Computed values

Crystal	Space group	Case	measured	Functional	Remark	Surface energy γ [J/m2]
CoNbAs(0 1 0)	Pnma	d_slab = 7.4 Å	-	PET-MAD-S 1.6 (machine-learned potential)	-	2.17
Ga3ZnY2(11-20)	P3m1	d_slab = 6.5 Å	-	DFT-HSE06	doubtful: it includes the strain energy of another functional's geometry	1.25
Sn4RhLa2(0 1 0)	Amm2	d_slab = 4.6 Å	-	optB88-vdW	doubtful: it includes the strain energy of another functional's geometry	0.93
RhAsTe	P21/c	(010) surface, 9.3 Å film	-	MACE-MPA-0 (machine-learned potential)	-	0.79
SiGeO4	Cmmm	(010) surface, 9.2 Å film	-	DFT-PBEsol	-	1.24
kotulskite (palladium monotelluride)	P6_3/mmc	(11-20) surface, d_slab = 12.5 Å	-	DFT (LDA)	doubtful: it includes the strain energy of another functional's geometry	0.70
ZnNi2Mo(1 1 0)	P4/mmm	d_slab = 5.6 Å	-	DFT-HSE06	doubtful: it includes the strain energy of another functional's geometry	2.39
VCr7	I4/mmm	(100) surface, 6.0 Å film	-	DFT-r2SCAN	-	3.61
Zr4IrGa	I422	(100) surface, 16.5 Å film	-	PET-OMAD-S (machine-learned potential)	-	1.89
InMgCa(0 0 1)	Pnma	d_slab = 13.1 Å	-	DFT-PBEsol	-	0.85
GaAg2Sr2(1 0 0)	C2/c	d_slab = 20.0 Å	-	r2SCAN+SOC	doubtful: it includes the strain energy of another functional's geometry	0.60
Ni3Ge2(10-11)	R-3m	d_slab = 8.3 Å	-	DFT-r2SCAN	-	1.49
IrSr2O3(1 0 0)	Immm	d_slab = 3.6 Å	-	HSEsol	doubtful: it includes the strain energy of another functional's geometry	0.99
Ni6PdCo3(0 1 0)	P2_1/m	d_slab = 7.0 Å	-	EAM (force field)	-	1.86
zinc-blende InP	F-43m	(110) surface, 18.7 Å film	surface energy = 0.86 J/m² ((110) face, fracture surface energy)	mBEEF	doubtful: it includes the strain energy of another functional's geometry	0.66
FeMnAs(1 1 0)	F-43m	d_slab = 7.7 Å	-	MS-PBEl	doubtful: it includes the strain energy of another functional's geometry	1.62